{"formula": "rutile TiO2", "sg": "P42/mnm, No. 136", "case": "nitrogen in an interstitial position (N_{i})", "xc": "HSE06", "remark": "a lower state may be missing; the host's gap is unsure; this method missed its lab check", "(3+/1-) defect level above the top of the valence band [eV]": 2.17, "(3+/1-) defect level below the bottom of the conduction band [eV]": 1.24, "(1-/3-) defect level above the top of the valence band [eV]": 2.82, "(1-/3-) defect level below the bottom of the conduction band [eV]": 0.59}
{"formula": "W_Se defect in freestanding single-layer 2H-WSe2 at −2% biaxial strain", "xc": "r2SCAN+rVV10 + SOC", "remark": "the same atoms are lower as another defect; such values missed their lab check", "(1+/0) defect level above the top of the valence band [eV]": 0.43, "(1+/0) defect level below the bottom of the conduction band [eV]": 0.99, "vacuum-aligned ε(+1/0) [eV]": -4.59, "(0/1-) defect level above the top of the valence band [eV]": 1.29, "(0/1-) defect level below the bottom of the conduction band [eV]": 0.13, "vacuum-aligned ε(0/-1) [eV]": -3.73}
{"formula": "inverse spinel Zn2SnO4", "sg": "P4122, No. 91", "case": "antimony-on-zinc substitution (Sb_{Zn}), Wyckoff position 4c, coordinated by 4 O at an average distance of 1.99 Å", "xc": "G₀W₀@r2SCAN + r2SCAN relaxation energies", "remark": "an unsure finite-size correction; a charge may not be stable; the host's gap may be too narrow; not converged with the cell's size; not checked against measurements", "(3+/2+) defect level above the top of the valence band [eV]": 2.03}
{"formula": "substitutional Mo at one Te site next to a vacant Te site in the same Te plane of freestanding single-layer 2H-MoTe2", "xc": "dielectric-dependent range-separated hybrid r2SCAN", "remark": "such values missed their lab check", "(2+/1+) defect level above the top of the valence band [eV]": -0.14, "(2+/1+) defect level below the bottom of the conduction band [eV]": 2.04, "vacuum-aligned ε(+2/+1) [eV]": -5.54}
{"formula": "interstitial O in amorphous In-Ga oxide (In:Ga = 3:1)", "case": "at a site where it rests at charge 0 as a peroxide ion, with O bonded to In at 2.12 Å, In at 2.24 Å, and O bonded to In at 2.20 Å, In at 2.28 Å", "xc": "r2SCAN", "remark": "a learned potential made the glass; not checked against measurements, and a related check on crystals missed; one site in one model", "(0/2-) defect level above the top of the valence band [eV]": 0.91}
{"formula": "aluminum nitride (AlN)", "case": "rhenium-on-aluminum substitution (Re_{Al})", "xc": "HSE06", "remark": "spin-orbit coupling matters here, and is left out; less sure for a partly filled d or f shell; the host's gap may be too narrow", "(0/1-) defect level above the top of the valence band [eV]": 4.34, "(0/1-) defect level below the bottom of the conduction band [eV]": 1.26, "(1-/2-) defect level above the top of the valence band [eV]": 5.00, "(1-/2-) defect level below the bottom of the conduction band [eV]": 0.60}
{"formula": "HfO2", "sg": "Pca21", "case": "Ta on Hf's site, net spin 1 μB at charge 0 and 2 μB at charge -1", "xc": "HSE06", "(0/1-) defect level above the top of the valence band [eV]": 5.17, "(0/1-) defect level below the bottom of the conduction band [eV]": 0.92}
{"formula": "3C-SiC", "sg": "F-43m", "case": "O on C's site next to interstitial H, in its lowest form at each charge", "xc": "HSE06", "remark": "the pair may not be bound; not checked against measurements", "(3+/1+) defect level above the top of the valence band [eV]": 0.42, "pressure coefficient of ε(+3/+1) − EV [meV/GPa]": 8, "pressure coefficient of the energy separation from the (+3/+1) level up to the CBM [meV/GPa]": -10}
{"formula": "CH-for-S substitution in a free-standing octahedral (1T) SnS2 monolayer", "xc": "dielectric-dependent range-separated hybrid r2SCAN", "remark": "such values missed their lab check", "(1+/1-) defect level above the top of the valence band [eV]": 1.67, "(1+/1-) defect level below the bottom of the conduction band [eV]": 1.92, "vacuum-aligned ε(+1/-1) [eV]": -6.36}
{"formula": "trigonal Te", "case": "substitutional nitrogen dopant (N_{Te})", "xc": "DD-RSH-CAM + a hydrogenic model with r2SCAN's band mass", "remark": "an unsure finite-size correction; spin-orbit coupling matters here, and is left out; this method missed its lab check", "(0/1-) defect level above the top of the valence band [eV]": 0.00, "(0/1-) defect level below the bottom of the conduction band [eV]": 0.44}
{"formula": "corundum-type Ga2O3", "case": "sodium-on-gallium substitution (Na_{Ga})", "xc": "HSE06", "remark": "a charge may not be stable; the host's gap may be too narrow", "(0/1-) defect level above the top of the valence band [eV]": 1.26, "(0/1-) defect level below the bottom of the conduction band [eV]": 3.38, "(1-/2-) defect level above the top of the valence band [eV]": 1.27, "(1-/2-) defect level below the bottom of the conduction band [eV]": 3.37}
{"formula": "beta-Si3N4", "sg": "P63/m", "case": "Rh on Si's site, in its lowest form at each charge", "xc": "r2SCAN", "remark": "not checked against measurements", "(0/1-) defect level above the top of the valence band [eV]": 1.72, "pressure coefficient of ε(0/-1) − EV [meV/GPa]": 17, "pressure coefficient of the energy separation from the (0/-1) level up to the CBM [meV/GPa]": -3}
{"formula": "GeSi3", "sg": "P-4m2", "case": "Cu on Ge's site, an ordered alloy", "xc": "DD-RSH-CAM", "remark": "less sure for a partly filled d or f shell; this method missed its lab check", "(0/1-) defect level above the top of the valence band [eV]": 0.45, "(0/1-) defect level below the bottom of the conduction band [eV]": 0.44}
{"formula": "S-substitutional Te in freestanding ML 1T-HfS2", "xc": "rev-vdW-DF2", "remark": "such values missed their lab check", "(2+/0) defect level above the top of the valence band [eV]": -0.31, "(2+/0) defect level below the bottom of the conduction band [eV]": 1.53, "vacuum-aligned ε(+2/0) [eV]": -6.83}
{"formula": "gallium arsenide (GaAs)", "case": "titanium in an interstitial position (Ti_{i})", "xc": "DD-RSH-CAM", "remark": "a lower state may be missing; spin-orbit coupling matters here, and is left out; less sure for a partly filled d or f shell; this method missed its lab check", "(2+/1+) defect level above the top of the valence band [eV]": 0.70, "(2+/1+) defect level below the bottom of the conduction band [eV]": 0.87}
{"formula": "indium phosphide (InP)", "case": "tin-on-indium substitution (Sn_{In})", "xc": "HSE06 + a hydrogenic model with r2SCAN's band mass", "remark": "this method missed its lab check", "(1+/0) defect level above the top of the valence band [eV]": 1.42, "(1+/0) defect level below the bottom of the conduction band [eV]": 0.00}
{"formula": "B-Ta2O5", "case": "ruthenium-on-tantalum substitution (Ru_{Ta})", "xc": "r2SCAN with HSE06 band edges", "remark": "less sure for a partly filled d or f shell; the host's gap is unsure", "(2-/3-) defect level above the top of the valence band [eV]": 3.73, "(2-/3-) defect level below the bottom of the conduction band [eV]": 1.01}
{"formula": "B-site Sb substitutional in a freestanding hexagonal BN sheet", "xc": "dielectric-dependent range-separated hybrid r2SCAN", "remark": "such values missed their lab check", "(0/1-) defect level above the top of the valence band [eV]": 6.81, "vacuum-aligned ε(0/-1) [eV]": -1.04}
{"formula": "cuprite Cu2O", "case": "palladium-on-copper substitution (Pd_{Cu})", "xc": "r2SCAN with HSE06 band edges", "remark": "spin-orbit coupling matters here, and is left out; less sure for a partly filled d or f shell", "(1+/0) defect level above the top of the valence band [eV]": 0.73, "(1+/0) defect level below the bottom of the conduction band [eV]": 1.31, "(0/1-) defect level above the top of the valence band [eV]": 1.43, "(0/1-) defect level below the bottom of the conduction band [eV]": 0.61}
{"formula": "orthorhombic Ta3N5", "case": "tungsten in an interstitial position (W_{i})", "xc": "HSE06", "remark": "a lower state may be missing; spin-orbit coupling matters here, and is left out; less sure for a partly filled d or f shell; this method missed its lab check", "(4+/2+) defect level above the top of the valence band [eV]": 1.54, "(4+/2+) defect level below the bottom of the conduction band [eV]": 0.73}
{"formula": "ZnInGaO4", "sg": "R3m", "case": "B on Zn's site", "xc": "r2SCAN with HSE06 band edges + a hydrogenic model with r2SCAN's band mass", "remark": "the host's gap may be too narrow; this method missed its lab check", "(1+/0) defect level above the top of the valence band [eV]": 3.00, "(1+/0) defect level below the bottom of the conduction band [eV]": 0.03}
{"formula": "YAl3N4", "sg": "Cm", "case": "Ni on Al's site, an ordered alloy, on the 2a site with 4 N neighbours at a mean 1.96 Å", "xc": "DD-RSH-CAM", "remark": "less sure for a partly filled d or f shell; an unsure finite-size correction; the carriers may be the host's own; a charge may not be stable; this method missed its lab check", "(5+/4+) defect level above the top of the valence band [eV]": 0.43, "(5+/4+) defect level below the bottom of the conduction band [eV]": 3.83}
{"formula": "α-Al2O3", "sg": "R-3c", "case": "Ca on Al's site, net spin 1 μB at charge 0 and 0 μB at charge -1", "xc": "HSE06", "(0/1-) defect level above the top of the valence band [eV]": 0.99, "(0/1-) defect level below the bottom of the conduction band [eV]": 7.12}
{"formula": "tungstenite (WS2)", "sg": "P63/mmc, No. 194", "case": "erbium-on-tungsten substitution (Er_{W})", "xc": "DD-RSH-CAM + a hydrogenic model with r2SCAN's band mass", "remark": "the carriers may be the host's own; this method missed its lab check; 4f levels left out", "(0/1-) defect level above the top of the valence band [eV]": 0.09, "(0/1-) defect level below the bottom of the conduction band [eV]": 1.53}